## Ti3Nb3Pb2 in R32
PET-OMat-S (machine-learned potential) results
B0: 118 GPa

## ordered Sn₀.₁₈₇₅Ge₀.₇₅Si₀.₀₆₂₅ in R3m, (0001) in-plane biaxial strain of +1.6%
r²SCAN+rVV10 results
remark: doubtful
strain energy: 5.699 meV atom⁻¹

## P in Im-3m
PBEsol+D3(BJ) results
remark: doubtful: it includes the strain energy of another functional's geometry
ΔE (vs. R3̄m phase): 444.4 meV atom⁻¹

## Au₂CdS₂Se₂Si in C2
DFT-PBEsol results
remark: doubtful
average high-frequency dielectric constant: 9.435
static refractive index n(0) averaged over directions: 3.072

## MgHg4S2Se3 in Imm2
DFT-HSE06 results
calculated band gap Eg: 0.63 eV

## Al₅Pt₄Ta in P4/mmm
LAK results
remark: doubtful: it includes the strain energy of another functional's geometry
E_f: -0.82 eV/atom

## bcc niobium, uniaxial strain ∥ [001]: -3%, transverse dimensions constant
rev-vdW-DF2 results
N(E) within ~0.2 eV of EF: 1.508 states/eV per atom
mean Fermi velocity ⟨vF⟩: 5.616 10⁵ m/s
strain energy: 13.02 meV atom⁻¹
σ (uniaxial, tension positive): -7.996 GPa

## Co₂Mn₂Y in I4/mmm, (110) in-plane biaxial strain of -1%
DFT-PBEsol results
remark: doubtful
volume per atom: 14.3 Å^3/atom